Computed values

compound  system  functional  remark  log₁₀(k_−1/s⁻¹), reverse step, per site with θ = 1 for each reacting adsorbate, T = 300 °C
reaction MoO(acac)2(OH)* → MoO2(acac)2* + H* on Mo(110)  acac: acetylacetonate  harmonic transition-state theory on rev-vdW-DF2  this method missed its lab check on barriers; the program warned about an electronic state; a lower minimum than the products' lies just after the saddle  0.3